r2SCAN meta-GGA gives Ba2CaIr4Ge4 in Cmcm a Vzz(Ba) of 10.5 ×10²¹ V/m², a Ba quadrupolar asymmetry parameter ηQ of 0.02, a Ba quadrupolar coupling magnitude of 59.7 MHz, a highest nuclear quadrupole resonance frequency of barium of 29.9 MHz, a Vzz(Ca) of -7.08 ×10²¹ V/m² and a Ca quadrupolar asymmetry parameter ηQ of 0.01.
r2SCAN meta-GGA predicts that Mg2Ir2Zn in P4/mbm has an ε2 at 3 eV excluding the intraband (Drude) term of 13 and an ε2 at 5 eV excluding the intraband (Drude) term of 8.1.
r2SCAN meta-GGA predicts that orthorhombic Ba2CuAu3 in Fmmm, orthorhombic has an unscreened Drude plasma energy of 3.89 eV, a minimum Drude plasma frequency over polarization directions of 3.17 eV, an energy of the lowest plasmon mode of 7.37 eV, a plasmonic FOM (−Re ε/Im ε) at 633 nm of 0.21, a solar absorptance of an opaque sample of 51 % and a T_vis of a 10 nm film of 40 %.
r2SCAN meta-GGA predicts that Y8Co5 in P21/c has an Y 4d partial density of states at the Fermi level per eV per Y atom of 0.71 and a Co 3d partial density of states at the Fermi level per eV per Co atom of 0.52.
r2SCAN meta-GGA predicts that triclinic Pd8BiAs2 in P-1, triclinic has a minimum palladium–arsenic bond distance d_min of 2.45 Å and a minimum palladium–bismuth bond distance d_min of 2.78 Å.
r2SCAN meta-GGA predicts that hexagonal LaRhPtIn in P-6m2, hexagonal has an ε2 at 3 eV excluding the intraband (Drude) term of 10 and an ε2 at 5 eV excluding the intraband (Drude) term of 8.8.
r²SCAN+U gives 1:2 ordered perovskite barium nickel niobate an effective hole mass parallel to the ab plane of 1.2 m_0 and a c-axis hole mass mh,c of 1.3 m_0.
r²SCAN+rVV10 predicts that monoclinic Cu2MoO4(SeO3) in P2_1/c, monoclinic has an elastic constant C44 of 44.3 GPa, an elastic constant C55 of 27.8 GPa, an elastic constant C66 of 16.0 GPa, an elastic constant C15 of -7.4 GPa, an elastic constant C25 of -6.1 GPa and an elastic constant C35 of -33.4 GPa.
r2SCAN meta-GGA gives rhombohedral BiScS3 in R3c, rhombohedral a pressure coefficient of the band gap dE_g/dP of -3.4 meV/GPa, a calculated volume deformation potential of the band gap aV of 0.21 eV, a calculated dE_g^dir/d ln V of 0.22 eV and a bulk modulus under hydrostatic loading of 62.4 GPa.
r2SCAN meta-GGA predicts that monoclinic LiCm2OsO6 in P2_1/c, monoclinic has a formation energy from the elements of -2.59 eV per atom.
r²SCAN+U predicts that rhombohedral La2NiRuO6 in R-3, rhombohedral has a density of states effective mass for electrons of 2.4 m_0, an effective DOS Nc (T = 300 K) of 9.2e+19 per cm³, a gap to the next-higher conduction band in the same spin channel of 0.24 eV, a separation between the spin-up and spin-down conduction band minima of 1.29 eV, a hole eff. mass of 7.7 m_0 and a hole DOS mass mdh of 9.7 m_0.
r²SCAN shifted to the HSE06 gap gives rhombohedral KMgP3O9 in R3, rhombohedral an ordinary-ray index of refraction at a wavelength of 589 nm of 1.50 and a real part of the refractive index for E ∥ c at 589 nm of 1.49.
r2SCAN meta-GGA gives tetragonal Ba2InZrO6 in P4/mmm, tetragonal a real part of the relative permittivity at 633 nm of 1.7 and an ε″(633 nm) of 0.16.
r2SCAN meta-GGA gives orthorhombic In5Bi in Cmmm, orthorhombic a CIELAB lightness of 93, an a* of -1, a CIELAB b* of -1 and a colour coordinate C* (CIELAB) of 1.
r2SCAN meta-GGA gives CsEuTe3O8 in P-1 an energy above the convex hull of 0.0 meV per atom, an energy of cohesion of 4.17 eV per atom, a ρ_calc of 5.61 g/cm^3 and a ΔEf with SOC of -1.671 eV per atom.
r²SCAN+U predicts that orthorhombic NiCr2O4 (nickel(II) chromite) in Ima2, orthorhombic has a minimum chromium–oxygen bond distance d_min of 1.97 Å and a minimum nickel–oxygen bond distance d_min of 1.97 Å.
r²SCAN+rVV10 predicts that orthorhombic YbSc2Bi in Cmcm, orthorhombic has a number of interstitial electrons per formula unit of 0.49.
r²SCAN+rVV10 gives orthorhombic AlGeI in Cmcm, orthorhombic a me* along a of 0.12 m_0, an electron effective mass along c of 1.1 m_0 and an electron effective mass along b of 4.7 m_0.
r2SCAN meta-GGA gives orthorhombic Sc6AuZn5 in Cmmm, orthorhombic a cell volume per atom of 18.6 Å3/atom.
r²SCAN+rVV10 shifted to the HSE06 gap predicts that orthorhombic TbTmS2Cl2 in Pmm2, orthorhombic has a refractive index in the long-wavelength limit of 2.09, a high-frequency dielectric constant ε∞ of 4.38, an index of refraction at 589 nm of 2.17, an optical birefringence (λ → ∞) of 0.175, a birefringence value (Δn) at λ = 589 nm of 0.219 and an Abbe no. of 20.
r²SCAN+rVV10 predicts that monoclinic Sn6PSe3S2 in C2/m, monoclinic has a barycentre of the filled part of the Se 4p band referenced to the Fermi energy of -3.43 eV, a S 3p orbital occupancy per atom of 4.6 and a barycentre of the filled part of the S 3p band referenced to the Fermi energy of -3.67 eV.
r2SCAN meta-GGA predicts that NiIr2 in Immm has a cell volume per atom of 13.0 Å3/atom.
r2SCAN meta-GGA predicts that trigonal Au6In2Sb in P-3m1, trigonal has a mean net atomic charge of Au from Bader analysis of -0.40 e, a mean net atomic charge of In from Bader analysis of 0.88 e and a mean net atomic charge of Sb from Bader analysis of 0.68 e.
r2SCAN meta-GGA gives cubic Sc4RhAg in F-43m, cubic a Sc 3d orbital occupancy per atom of 1.8, a barycentre of the filled part of the Sc 3d band referenced to the Fermi energy of -1.41 eV, a Rh 4d orbital occupancy per atom of 8.5, a barycentre of the filled part of the Rh 4d band referenced to the Fermi energy of -2.87 eV, an Ag 4d orbital occupancy per atom of 9.7 and a barycentre of the filled part of the Ag 4d band referenced to the Fermi energy of -5.25 eV.
r²SCAN+rVV10 gives orthorhombic AlOCl (aluminum oxide chloride) in Pca2_1, orthorhombic an elastic constant C44 of 10.3 GPa, an elastic constant C55 of 45.4 GPa and an elastic constant C66 of 6.0 GPa.
r²SCAN+rVV10 shifted to the HSE06 gap gives orthorhombic Fr2NaAlP2 in Ibam, orthorhombic a refractive index in the long-wavelength limit of 2.56, a high-frequency dielectric constant ε∞ of 6.57, an index of refraction at 589 nm of 2.96, an optical birefringence (λ → ∞) of 0.077, a birefringence value (Δn) at λ = 589 nm of 0.167 and an E_onset (direct absorption, α = 1/μm) of 2.22 eV.
r2SCAN meta-GGA predicts that hexagonal Y3Mg3PtCuAl in P-6, hexagonal has a bulk modulus B0 of 67 GPa.
HSE06 hybrid DFT gives monoclinic CoGa2Br6Cl2 in C2/m, monoclinic a calculated Eg of 3.75 eV.
r2SCAN meta-GGA gives tetragonal Pt2CrAl in P4/mmm, tetragonal an ε2 at 0.5 eV excluding the intraband (Drude) term of 54, an ε2 at 0.75 eV excluding the intraband (Drude) term of 47, an ε2 at 1 eV excluding the intraband (Drude) term of 42, an ε2 at 1.25 eV excluding the intraband (Drude) term of 49, an ε2 at 1.5 eV excluding the intraband (Drude) term of 35 and an ε2 at 2 eV excluding the intraband (Drude) term of 29.
r2SCAN meta-GGA predicts that tetragonal HfP2 (hafnium diphosphide) in P4/nmm, tetragonal has a DOS at EF with SOC of 0.34 per eV per atom and an E_coh (SOC) of 5.24 eV per atom.
r²SCAN+U predicts that trigonal Ba3CaU2O9 in P-3m1, trigonal has a density of states effective mass for electrons of 6.9 m_0, an effective DOS Nc (T = 300 K) of 4.5e+20 per cm³, a gap to the next-higher conduction band in the same spin channel of 0.00 eV, a hole DOS mass mdh of 32 m_0, a NV (300 K) of 4.5e+21 per cm³ and a separation of the two highest valence bands in the VBM spin channel of 1.22 eV.
r²SCAN+rVV10 gives Cs2RbAlSb2 in Ibam a pressure coefficient of the band gap dE_g/dP of 246 meV/GPa, a calculated volume deformation potential of the band gap aV of -3.35 eV, a calculated dE_g^dir/d ln V of -3.36 eV and a bulk modulus under hydrostatic loading of 13.6 GPa.